the aqueous cleavage of the Si-O bond of SiH(SiH3)2-OH (a cluster model of silicon) by water, 3 further explicit waters, in pure water, associative path by r2SCAN-D4/SMD//B3LYP-D4 (remark: this method missed its lab check) => ΔG‡(25 °C, largest rise from reactants or any earlier minimum) 82.2 kJ mol⁻¹, common logarithm of the transition-state theory (TST) rate per bond per second in pure water at 25 °C -1.6
F-43m phase of BP with Be-for-B substitution at 3.12% of the B positions (doping level 1.3×10²¹ cm⁻³), neutral dopants on a regular lattice, r2SCAN cell of the dopant-free crystal, SOC off by LAK on r2SCAN geometries (remark: not checked against measurements) => Fermi level penetration into the valence band (rigid bands of the pure host, same hole density) 0.360 eV, rigid-band density of states at the Fermi level of the undoped host at the same hole concentration 5.9e+21 per eV per cm³
wurtzite AlN, pair made of a Ge substitutional on Al and a Hf substitutional on Al (GeAl–HfAl), charge -1, spin 1/2, about Cs symmetry, nucleus: Hf with 4 N at 2.00 to 2.23 Å and 1 Ge at 2.59 Å, part of the defect and with the most spin by HSE06 hybrid DFT (remark: hardly checked against measurements for such a metal; the orbital term is left out, and may be large; the isotropic part lacks core polarization) => isotropic hyperfine coupling constant of ¹⁷⁷Hf -21.8 MHz, dipolar ¹⁷⁷Hf hyperfine coupling constant T (A∥ = a_iso + 2T) -8.51 MHz
bare TiN(100), N atom (bonded to 2 C and Ta; N-C 1.44 Å, N-Ta 2.06 Å) of intact adsorbed Ta(NMe2)5, coverage 0.86 per nm² by r2SCAN ΔSCF on r2SCAN+rVV10 geometries (remark: not checked against measurements; the hole is probably overscreened in this small cell; a charge-transfer final state, so the main line may lie higher) => core-level N 1s binding-energy shift (relative to N bonded to 2 C and Ta in gaseous Ta(NMe2)5, a mean over 5 such atoms, after adding the adsorbate-free surface's work function) -1.80 eV, final-state (screening) part of the N 1s shift (relative to N bonded to 2 C and Ta in gaseous Ta(NMe2)5, a mean over 5 such atoms, after adding the adsorbate-free surface's work function) -1.70 eV
ZrSi2 in Cmcm, vacancy-assisted Fe migration, on Zr's site, paired with a Zr vacancy, axes c < a < b by RPBE on r2SCAN geometries (remark: not checked against measurements; may not be converged with the cell's size) => solute–vacancy binding energy (positive = attractive) 0.58 eV
monoclinic HfO2 in P21/c, pair made of a C substitutional on O and a Nb substitutional on Hf (CO–NbHf), charge -2, spin 1/2, on the O site with 4 Hf at a mean 2.20 Å, about C1 symmetry, nucleus: O with 2 Hf at 2.03 to 2.09 Å and 1 Nb at 2.10 Å, 2.1 Å from the atom with the most spin by DD-PBE0 on HSE06 geometries => isotropic part of the ¹⁷O hyperfine tensor 3.55 MHz, A_dip(¹⁷O) (A∥ = A_iso + 2A_dip) -3.06 MHz, net unpaired spin inside the atomic Voronoi polyhedron 0.039 electrons
cubic In2O3, Te substitutional on O (TeO), μ_tot(q = +2) = 0 μB, μ_tot(q = +1) = 1 μB by r2SCAN meta-GGA (remark: one charge is never the lowest (negative U); from an extrapolated curve; such barriers missed their lab check, and real ones can be far lower) => Eb,n (classical, CC diagram, q = +2 before capture) 0.18 eV, activation barrier for capture of an electron at charge +2, Marcus model 0.18 eV
amorphous 1:2:1 indium-gallium-zinc oxide, Ga atom (bonded to 5 O at 1.84 to 1.94 Å), defect-free, melt-quenched sample 6 by LAK on r2SCAN geometries (remark: such values missed their lab check; a learned potential made the glass) => ⁷¹Ga quadrupole coupling constant (C_Q) 8.1 MHz
the aqueous oxidation of the Si-Si bond of SiH(SiH3)2-SiH3 (a cluster model of silicon) by HO2⁻, 4 further explicit waters, etchant at 1 mol/L, multistep oxidation by B3LYP-D4/C-PCM (remark: this method missed its lab check) => free energy difference at 25 °C between the two points that fix the ωB97M-V barrier (upper minus lower) 57.8 kJ mol⁻¹
cyclic surface species [CH2CH2CH2CH2CH2] on the Al termination of NiAl(100) by detailed balance with unit sticking on rev-vdW-DF2 (remark: this method missed its lab check on binding energies) => log10 k_des (s⁻¹) at 200 °C 11.6, log10 k_des (s⁻¹) at 300 °C 12.2, log10 k_des (s⁻¹) at 400 °C 12.6
TaSi2 in P6222, In interstitial (In(i)) by RPBE on r2SCAN geometries (remark: not checked against measurements; it pushes an atom of Si off its site) => dissolution energy of In, referenced to bulk In 5.76 eV
zinc blende GaAs in F-43m, Fe substitutional on Ga (FeGa), lowest-energy configuration for each charge state by HSE06 hybrid DFT => transition level ε(0/-) measured from the VBM 0.34 eV, pressure coefficient of ε(0/-1) − EV 7 meV/GPa, pressure coefficient of EC − ε(0/-1) 110 meV/GPa [experiment: GaAs (F-43m): defect level above the valence band = 0.52 eV (for Fe, acceptor, 0/-, Ga site)]